Task: estimate the PBE+D3(BJ) result for an isolated sheet of CdI2-type platinum(IV) selenide (4L).
Answer: DOS at E_F 0.207 states/eV per atom

Task: estimate the SCAN result for tetragonal TbVO4 (terbium orthovanadate) in I41/amd.
Answer: net magnetization 1.00 μ_B/atom

Q: What does DFT-PBE give for a (11-20)-oriented surface of trigonal AlWCN in P3m1 (9.4-Å-thick slab)?
A: The γ_surf is 1.67 J/m^2.

Q: What does SevenNet-0 (machine-learned potential) give for the point defect V_{Hf}⁰ in orthorhombic HfTaSi in Pnma (24-atom supercell, elemental reference states)?
A: The formation energy E_f is 3.42 eV.

Task: estimate the rev-vdW-DF2 result for the point defect As_{S} (site 4 of 6) in monoclinic PdTiMoS6 in Cm (site fraction 1/18) (remark: doubtful: it includes the strain energy of another functional's geometry).
Answer: energy of substitution 1.38 eV

Task: estimate the PET-OMAD-S+D3(BJ) (machine-learned potential) result for monoclinic In6Te2Se3S in Cm.
Answer: lowest zone-center optical phonon frequency (negative if imaginary) 30.53 1/cm

Q: What does DFT-PBEsol give for SnF2 in Fm-3m?
A: The mean high-frequency relative permittivity is 3.881, the mean long-wavelength refractive index is 1.970 and the signed birefringence (n_ε − n_ω) is 0.000.

Q: What does PBE+D3(BJ) give for the (100) surface of GaAl4P5 in Imm2 (7.8 Å film) (remark: doubtful: it includes the strain energy of another functional's geometry)?
A: The γ_surf is 1.16 J/m^2.